Calculated properties

formula	symmetry	functional	field gradient Vzz (Sc) [×10²¹ V/m²]	field gradient's asymmetry (Sc)	quadrupole coupling size (Sc) [MHz]	highest NQR line (Sc) [MHz]
Rh6Zr5Sc	Cmmm, orthorhombic	r2SCAN meta-GGA	0.49	0.08	2.62	0.561